Within OFR2, the (110) surface of Pd8Au2Te (space group C2/m) (11.6 Å film) is found to have an E_vac − EF of 4.8 eV.
A (100)-cut slab of Mn₂Pt₅Zn (about 8 Å thick ({110} on the underlying cubic axes)) was studied in HSE06, where its E_vac − EF equals 4.5 eV.
a NiSn(101̄1) slab (space group P6/mmm, hexagonal) (8.3 Å film) was studied in PBEsol, where its E_vac − EF equals 4.6 eV.
Within r2SCAN+rVV10, a Ni₃AuInBi(112̄0) slab (space group P3m1, trigonal) (4.4 Å film) is found to have an E_vac − EF of 4.4 eV.
Within PBEsol, a MgScAu₂Si₂(112̄0) slab (space group P6̄m2, hexagonal) (8.4 Å film) is found to have an E_vac − EF of 4.4 eV.
Within MVS, the (001) surface of Mg5Au6Ga (space group Immm) (13.9 Å film) is found to have an E_vac − EF of 4.1 eV.
an IrPt(001) slab (space group I4₁/amd, tetragonal) (11.6 Å film) was studied in PBEsol, where its E_vac − EF equals 5.8 eV.
A mercury-on-indium substitution in a sheet of InSbSe₃ (1 in 4) was studied in LDA (remark: doubtful), where its E_vac − EF equals 5.6 eV.
When SrB6 (Pm-3m) is measured, the work function is 2.67 eV (Richardson constant 0.14 A/cm2K2). The (110) surface of SrB6 (space group Pm-3m) (8.9 Å film) was studied in PBEsol+D3(BJ), where its E_vac − EF equals 4.9 eV.
Within vdW-DF-cx, a phosphorus-on-oxygen substitution in a sheet of HPbOI (25% P) (remark: doubtful) is found to have an E_vac − EF of 4.8 eV.
a Sc₄ZrRh₅(110) slab (space group P4/mmm, tetragonal) (9.1 Å film) was studied in PBEsol, where its E_vac − EF equals 4.1 eV.
a PtPdNi₂(112̄0) slab (space group R3̄m, rhombohedral) (5.3 Å film) was studied in PBEsol, where its E_vac − EF equals 5.0 eV.
a GdFe₂B₂(100) slab (space group I4/mmm, tetragonal) (5.4 Å film) was studied in r2SCAN, where its E_vac − EF equals 4.0 eV.
Within WC, a Ti₃Pd₄In₂(101̄0) slab (space group P3̄m1, trigonal) (15.4 Å film) (remark: doubtful) is found to have an E_vac − EF of 4.0 eV.
Within HISS, a NbPdSi(110) slab (space group Pnma, orthorhombic) (9.7 Å film) is found to have an E_vac − EF of 4.2 eV.
a Hf₂CrSi₂(100) slab (space group P4/mbm, tetragonal) (12.8 Å film) was studied in HSE06 (remark: doubtful), where its E_vac − EF equals 3.7 eV.